DFT results

We ran rev-vdW-DF2 on solid Zr(C9H13)(C5H5)Cl2 (C9H13 has SMILES CCCCc1ccc[cH-]1) (molecular crystal, space group Pna21, 4 formula units per primitive cell) and found that its mean bond length ⟨d(Zr–Cl)⟩ is 2.455 Å, its mean bond length ⟨d(Zr–C)⟩ is 2.519 Å, its smallest intermolecular Cl–H separation is 2.62 Å, its min. intermol. H-H dist. is 2.17 Å, its smallest intermolecular C–H separation is 2.80 Å and its smallest intermolecular Zr–Cl separation is 4.27 Å.
When solid Zr(C5H4tBu)2Cl2 (molecular crystal, space group P21, 2 formula units per primitive cell, hypothetical packing copied from the Ti analogue) is calculated with rev-vdW-DF2, the mean bond length ⟨d(Zr–Cl)⟩ is 2.462 Å, the mean bond length ⟨d(Zr–C)⟩ is 2.533 Å, the smallest intermolecular Cl–H separation is 2.56 Å, the smallest intermolecular C–H separation is 2.65 Å and the min. intermol. H-H dist. is 2.16 Å.